Computed values

CaMgGa in Pmmn by DFT-r2SCAN => ħω_p 4.15 eV, r.m.s. Fermi speed 6.28 ×10⁵ m/s, electrical resistivity times electron MFP 19.6 ×10⁻¹⁶ Ω m², min. plasma freq. 1.57 eV, maximum Drude plasma frequency 5.74 eV, ρ$_{0λ}$ along the best axis 11.8 ×10⁻¹⁶ Ω m²
RaAl2Cl8 in P2/c by r2SCAN+rVV10 => E$_{form}$ -2.2 eV per atom
SrMgBiI in R-3m by DFT-HSE06 => computed smallest direct gap 1.93 eV, computed band gap with SOC 1.24 eV, computed minimum vertical band gap in the presence of SOC 1.34 eV
TiTaNb$_{2}$Mo in P2$_{1}$/m by DFT-r2SCAN => ħω_p 4.46 eV, r.m.s. Fermi speed 3.60 ×10⁵ m/s, electrical resistivity times electron MFP 9.83 ×10⁻¹⁶ Ω m², min. plasma freq. 4.19 eV, maximum Drude plasma frequency 4.71 eV, ρ$_{0λ}$ along the best axis 8.84 ×10⁻¹⁶ Ω m²